HSE06 run on Y3CoGaS7 (P63), spins ferromagnetic finished: computed band gap = 1.94 eV
PBEsol run on Au1 O2 Se1 Tl5 (P4/mmm), in the Cs5AuO2Se lattice (remark: doubtful: the gap is so narrow that the bands may be crossed or inverted) finished: computed band gap = 0.08 eV
LDA run on TaW2S2Se4 (P3m1), at 4 GPa finished: computed band gap = 0.00 eV
HSE12 run on rhodium dinitride (Pnnm) finished: computed band gap = 0.00 eV